{"compound": "monoclinic Sr2PN", "space_group": "Cm", "method": "HISS", "remark": "doubtful: it relaxed to a cell whose proportions differ from the given one's by over 8%", "calculated band gap [eV]": 0.00}
{"compound": "cubic MnGa4", "space_group": "Im-3m", "system": "under 4 GPa", "method": "MACE-MPA-0 (machine-learned potential)", "volume per atom [A^3/atom]": 17.1}
{"compound": "monoclinic Mg3VO4", "space_group": "P2/c", "system": "biaxial ε∥ = -2.4%, (100) plane", "method": "PET-OMat-S (machine-learned potential)", "remark": "without LO-TO splitting", "highest-frequency Γ mode without LO–TO splitting [cm-1]": 583}
{"compound": "rhombohedral ordered CdS0.25Se0.75", "space_group": "R3m", "system": "+2% biaxial strain parallel to (0001), zero out-of-plane strain", "method": "DFT (r2SCAN)", "E_strain [meV/atom]": 8.147, "average in-plane stress (tensile positive) [GPa]": 2.242}
{"compound": "cubic Co5Al3", "space_group": "Im-3m", "method": "LDA (VWN)", "N(E) within ~0.2 eV of EF [states/eV per atom]": 1.293, "electron spin polarization in an energy window around EF [%]": -44.30, "max. atomic spin moment ms [Bohr magnetons]": 1.495}
{"compound": "tetragonal PbTa2O6", "space_group": "P4/mmm", "method": "DFT (LDA)", "relative permittivity εr (electronic contribution, averaged over directions)": 6.054, "directionally averaged long-wavelength refractive index": 2.460, "refractive index difference ne − no": -0.075}
{"compound": "tetragonal Ag2RbPS4", "space_group": "I-42m", "method": "DFT (r2SCAN)", "directionally averaged hole effective mass (harmonic mean) [m_0]": 0.614}
{"compound": "orthorhombic NbCu2", "space_group": "Immm", "method": "PET-OMat-S (machine-learned potential)", "remark": "doubtful: it relaxed to a cell whose proportions differ from the given one's by over 8%", "lowest Γ-point phonon frequency excluding acoustic modes (imaginary reported as negative) [cm-1]": 149.2}
{"compound": "GaScSeTe2", "space_group": "R-3m", "method": "r²SCAN+rVV10", "volume per atom [A^3/atom]": 26.9}
{"compound": "trigonal Lu3C2", "space_group": "P-3m1", "system": "constrained to the Y3C2 lattice", "method": "DFT (PBEsol)", "remark": "doubtful", "intrinsic resistivity at 300 K [μΩ·cm]": 65.2}
{"compound": "rhombohedral AlGeP", "space_group": "R3m", "method": "DFT (PBEsol)", "formation energy from the elements [eV per atom]": -0.33}
{"compound": "NbRuAs", "space_group": "F-43m", "method": "DFT (PBEsol)", "isotropic shear modulus μ (Hill approximation) [GPa]": 71.39, "aggregate Young's modulus Y (VRH) [GPa]": 191.5, "elastic tensor component C11 [GPa]": 278.2, "elastic tensor component C12 [GPa]": 163.2, "elastic tensor component C44 [GPa]": 82.49}